crystal & symmetry & functional & result \\
\hline
monoclinic Ba6Ge2NF & P21/c & r2SCAN+rVV10 & quadrupole coupling size (N) 0.096 MHz; highest NQR line (N) 0.082 MHz; field gradient Vzz (F) 0.184 ×10²¹ V/m²; field gradient's asymmetry (F) 0.58 \\
orthorhombic Cs2AgTaS4 & Fddd & r2SCAN+rVV10 & quadrupole coupling size (S) 7.74 MHz; highest NQR line (S) 3.92 MHz \\